Calculated properties

K₂SnSi₃O₉·H₂O (space group No. 14) by r2SCAN, averaged at 300 K, over all directions => direction-averaged hole mass 13.06 m0
AgAlGaNaO₄ (space group No. 7) by r2SCAN+rVV10, averaged at 300 K => direction-averaged hole mass 2.03 m0
As₂Br₂In₂Zn (space group No. 31) by r2SCAN, without spin-orbit coupling, averaged at 300 K => direction-averaged hole mass 0.88 m0